Task: estimate the DFT-r2SCAN result for the O_i–S_Cu defect pair in Cu [Fm-3m] (108-site cell, d_pair = 3.85 Å, 1 host neighbor in common, CN(O–Cu) = 6).
Answer: change in relaxation volume upon pair formation 0.2 Å³, maximum host-atom displacement 0.25 Å, Bader charge on O -1.14 e, shortest oxygen-copper distance 1.94 Å, Bader charge on S -0.75 e and shortest sulfur-copper distance 2.41 Å